First-principles data

Q: What does SOGGA11-X give for InAlGaP3 in #9 (remark: doubtful: it includes the strain energy of another functional's geometry)?
A: The mixing enthalpy with respect to Cc InAl2P3 and Cc InGa2P3 is 1.247 meV/atom.

Q: What does HSE06 give for In2Al3GaP6 in #1 (remark: doubtful: it includes the strain energy of another functional's geometry)?
A: The mixing enthalpy with respect to Cc InAl2P3 and Cc InGa2P3 is 0.610 meV/atom.